Computed values

[PBEsol] Si(110) with adsorbed H covering the rest of the surface, band of the bend of SiH bonded to three Si (4 modes per cell) at the reacting site before the step SiH2Cl2(g) → SiH2Cl* + Cl* (at two bonded surface atoms (bare Ge and bare Ge)), 1.3 nm² cell: intensity-weighted average harmonic wavenumber = 590 1/cm
[PBEsol] β-Si3N4(0001) with 6.0 NH2/nm² and 6.0 NH/nm², band of the skeletal bend at CH bonded to two C and Hf (mixed with the bend of CH bonded to two C and Hf; 2 modes per cell) at the reacting site after the step N-H* + Hf(MeCp)2Me(OMe) → N-Hf(MeCp)2(OMe)* + CH4, 1.5 nm² cell (remark: such values missed their lab check in r2SCAN+rVV10; the product may have lower forms): intensity-weighted average harmonic wavenumber = 838 1/cm
[rev-vdW-DF2] amorphous SiO2 with a surface OH density of 4.1 nm⁻², band of the Si-O stretch of OH bonded to Si (mixed with the motion of the slab's own bonds; 3 modes per cell), 1.5 nm² cell (remark: such values missed their lab check in r2SCAN+rVV10; one small patch, and a learned potential made the glass): intensity-weighted average harmonic wavenumber = 908 1/cm